DFT results

Formula, Space group, Theory, Result
IrPb3O7, #63, r²SCAN, conduction-band density-of-states effective mass 2.1 m₀; N_c at 300 K 7.8e+19 cm^-3; splitting between the lowest CB and the next like-spin CB 0.20 eV; hole effective mass 0.89 m₀; hole density-of-states effective mass 3.3 m₀; effective density of states in the valence band at 300 K 1.5e+20 cm^-3
Ca2AcSbO6, Pc, r²SCAN, conduction-band density-of-states effective mass 0.45 m₀; N_c at 300 K 7.7e+18 cm^-3; energy separation to the next conduction band 0.48 eV; hole effective mass 5.1 m₀; hole density-of-states effective mass 8.8 m₀; effective density of states in the valence band at 300 K 6.6e+20 cm^-3
C14H16Cl2N4O4, #15, r²SCAN+rVV10, conduction-band density-of-states effective mass 6.8 m₀; N_c at 300 K 4.4e+20 cm^-3; energy separation to the next conduction band 0.00 eV; hole effective mass 18 m₀; hole density-of-states effective mass 13 m₀; effective density of states in the valence band at 300 K 1.2e+21 cm^-3
C16H10F2O3, #2, r²SCAN+rVV10, conduction-band density-of-states effective mass 5.9 m₀; N_c at 300 K 3.6e+20 cm^-3; energy separation to the next conduction band 0.32 eV; hole effective mass 4.4 m₀; hole density-of-states effective mass 4.2 m₀; effective density of states in the valence band at 300 K 2.1e+20 cm^-3